Simulation summary

AlGa2In5Sb8 in Amm2 by DFT (PBE) → Hill shear modulus 22.01 GPa, polycrystalline Young's modulus (Hill) 55.71 GPa, Voigt-Reuss-Hill Poisson ratio ν_VRH 0.266, Vickers hardness predicted by an empirical model 3.323 GPa
germanium(IV) oxide in P6_3/mmc by DFT (LDA) → ΔH_f -1.72 eV atom⁻¹ [experiment: GeO2 (quartz type, P3121): formation enthalpy = -131.7 kcal/mol]
(11-20)-oriented Sn2SeTe surface in R-3m, thickness t = 4.3 Å by DFT (PBEsol) → ionization potential (IP) 4.78 eV
Ag3KSe2 in C2/m, V_{Ag}[0] center (next to 6 Ag and 3 Se), simulation box of 36 atoms by DFT (PBE) → average outward movement of the atoms coordinating the defect site -0.076 Å, maximum host-atom displacement 0.411 Å
Ti2ZrHfO8 in P1 by DFT (PBEsol) → density 6.328 g/cm^3, average nearest-neighbor distance ⟨d_NN⟩ 1.913 Å, cell length a 4.944 Å, lattice parameter b 4.952 Å, c 5.323 Å, average bond length from Zr to its 7 closest atoms 2.139 Å
CrO3 in Ama2, neutral O vacancy (site 3 of 3), 32-atom cell, O-rich by r2SCAN+rVV10 (remark: doubtful) → defect formation enthalpy ΔH_f 2.24 eV
InGa4As3Sb2 in Imm2, (010) surface, 8.5 Å film by PBE+D3(BJ) (remark: doubtful: it includes the strain energy of another functional's geometry) → surface energy 0.67 J m⁻²
Al4In3YO12 in R3 by DFT (PBEsol) → cell volume per atom 10.8 Å³ per atom
(11-20)-oriented Mo2WC3 surface in P-6m2, thickness t = 5.8 Å by DFT (r2SCAN) → surface energy 3.70 J m⁻²
PtSn4-type Sn4Ir by DFT (PBE) (remark: doubtful) → N(E) within ~0.2 eV of E_F 0.431 states/eV per atom
AgPt2Fe in C2/m by DFT (PBE) → cell length a 5.678 Å, lattice parameter b 5.679 Å, c 3.816 Å, density 14.95 g/cm^3, average nearest-neighbor distance ⟨d_NN⟩ 2.768 Å, average bond length from Ag to its 12 closest atoms 2.793 Å
(110)-oriented AlCuNi surface in F-43m, thickness t = 5.9 Å by DFT (PBE) → average nearest-neighbor distance ⟨d_NN⟩ 2.365 Å, extent of the slab's atomic coordinates along the surface normal 4.095 Å, shortest interatomic distance 2.329 Å
ε-indium(II) selenide in P-6m2, 2D sheet, 1L by PBE+D3(BJ) → cleavage energy E_cl 0.30 J m⁻²
(110)-oriented indium monophosphide surface, thickness t = 8.4 Å by optB86b-vdW → ionization potential (IP) 5.36 eV [experiment: ionisation energy = 5.68 eV (single crystal, (110) face, photoelectric threshold)]
Hg4CdS5 in F222 by PET-MAD-S 1.6+D3(BJ) (machine-learned potential) → cell volume per atom 25.6 Å³ per atom
ZnMgSe2 in R3m, P_{Se} center (next to 3 Mg and 1 Zn), 25% P doping by DFT (PBEsol) → cell length a 3.994 Å, c 20.60 Å, average nearest-neighbor distance at the 4-coordinate dopant site 2.501 Å, volume change per atom -2.152 %
Al3Zn in Pm-3m, (111) surface, 13.9 Å film by DFT (LDA) (remark: doubtful) → N(E) within ~0.2 eV of E_F 0.346 states/eV per atom
Cu2Al3 in P-3m1 by DFT (PBE) → N(E) within ~0.4 eV of E_F 0.288 states/eV per atom
(001)-oriented CoIrGeSi surface in P2_1, thickness t = 9.5 Å by MACE-MPA-0 (machine-learned potential) → surface energy 1.83 J m⁻²
WTl2Cl6 in Fm-3m by DFT (PBEsol) → N(E) within ~0.2 eV of E_F 1.185 states/eV per atom
mitrofanovite Pt3Te4 in R-3m, (10-11) surface, 3.5 Å film by DFT (PBE) → surface energy 0.41 J m⁻²
Au4Cu in R-3m, Ag substituting for Au (next to 12 Au), 1 in 28 by DFT (PBE) → N(E) within ~0.4 eV of E_F 0.308 states/eV per atom
Pb3ZrTi2O9 in Pmm2, N substituting for O (site 2 of 6), 5.56% N by hybrid DFT (HSE06) → calculated largest energy gap near the Fermi level 2.061 eV, calculated energy gap between occupied and unoccupied states 0.000 eV, total spin magnetic moment of the cell 1 μB, largest on-site spin moment 0.537 μB
Sn2CdPb3Te3Se3 in Amm2 by PET-OMat-S (machine-learned potential) → cell volume per atom 31.0 Å³ per atom